PBEsol+DMFT gives orthorhombic SrCu3O4 (Cmmm, No. 65) (uniaxial strain ε = -0.5% along [010]) a largest lasting magnetic moment of any d shell in the paramagnetic regime of 0.469 μ_B, a maximum instantaneous local moment of a d shell of 0.910 μ_B and a quasiparticle mass renormalisation of 3.409. PBEsol+DMFT predicts that orthorhombic Pb2NiN2 (Fmmm, No. 69) has a largest lasting magnetic moment of any d shell in the paramagnetic regime of 0.288 μ_B, a maximum instantaneous local moment of a d shell of 1.068 μ_B and a quasiparticle mass renormalisation of 1.416. PBEsol+DMFT predicts that Ta5V (Cmmm) has a largest lasting magnetic moment of any d shell in the paramagnetic regime of 0.544 μ_B, a maximum instantaneous local moment of a d shell of 1.933 μ_B and a quasiparticle mass renormalisation of 1.135. PBEsol+DMFT predicts that Ti2Tl (I4/mmm) has a largest lasting magnetic moment of any d shell in the paramagnetic regime of 0.185 μ_B, a maximum instantaneous local moment of a d shell of 1.681 μ_B and a quasiparticle mass renormalisation of 1.238. PBEsol+DMFT predicts that HfFe5 (F-43m) (+1.2% uniaxial strain along [110]) has a largest lasting magnetic moment of any d shell in the paramagnetic regime of 2.514 μ_B and a maximum instantaneous local moment of a d shell of 2.756 μ_B. PBEsol+DMFT predicts that tetragonal TiCo2Al2 (I4/mmm, No. 139) (under 2 GPa pressure) has a largest lasting magnetic moment of any d shell in the paramagnetic regime of 0.548 μ_B, a maximum instantaneous local moment of a d shell of 1.657 μ_B and a quasiparticle mass renormalisation of 1.861. PBEsol+DMFT gives tetragonal TiAl (P4/mmm, No. 123) (constrained to the MnAl lattice) a largest lasting magnetic moment of any d shell in the paramagnetic regime of 0.175 μ_B, a maximum instantaneous local moment of a d shell of 1.655 μ_B and a quasiparticle mass renormalisation of 1.182. PBEsol+DMFT gives alpha-PbO2-type TiO2 a largest lasting magnetic moment of any d shell in the paramagnetic regime of 0.046 μ_B and a maximum instantaneous local moment of a d shell of 1.155 μ_B. PBEsol+DMFT gives tetragonal CaRuN (P42/mmc, No. 131) a largest lasting magnetic moment of any d shell in the paramagnetic regime of 0.206 μ_B, a maximum instantaneous local moment of a d shell of 1.534 μ_B and a quasiparticle mass renormalisation of 1.255. PBEsol+DMFT gives Ti2SnAsTe2 (P-4m2) a largest lasting magnetic moment of any d shell in the paramagnetic regime of 0.205 μ_B, a maximum instantaneous local moment of a d shell of 1.635 μ_B and a quasiparticle mass renormalisation of 1.221. PBEsol+DMFT gives Ta2NbCN2 (Pm) a largest lasting magnetic moment of any d shell in the paramagnetic regime of 0.058 μ_B, a maximum instantaneous local moment of a d shell of 1.606 μ_B and a quasiparticle mass renormalisation of 1.020. PBEsol+DMFT gives rhombohedral Ba2LaRuO6 (R-3, No. 148) (uniaxial strain ε = -2% along [11-20]) (remark: not the ground state) a largest lasting magnetic moment of any d shell in the paramagnetic regime of 2.388 μ_B and a maximum instantaneous local moment of a d shell of 2.699 μ_B. PBEsol+DMFT predicts that tetragonal FePtNi (I4mm, No. 107) (ε_biax = +1.6% in the (110) plane) has a largest lasting magnetic moment of any d shell in the paramagnetic regime of 2.609 μ_B and a maximum instantaneous local moment of a d shell of 2.826 μ_B. PBEsol+DMFT predicts that monoclinic YFeSi2 (C2/m, No. 12) has a largest lasting magnetic moment of any d shell in the paramagnetic regime of 0.338 μ_B, a maximum instantaneous local moment of a d shell of 1.693 μ_B and a quasiparticle mass renormalisation of 1.309. PBEsol+DMFT predicts that tetragonal Ni5SbTe2 (I4/mmm, No. 139) has a largest lasting magnetic moment of any d shell in the paramagnetic regime of 0.087 μ_B, a maximum instantaneous local moment of a d shell of 0.985 μ_B and a quasiparticle mass renormalisation of 1.368. PBEsol+DMFT predicts that hexagonal TiSi2 (P6422, No. 181) has a largest lasting magnetic moment of any d shell in the paramagnetic regime of 0.068 μ_B, a maximum instantaneous local moment of a d shell of 1.636 μ_B and a quasiparticle mass renormalisation of 1.096.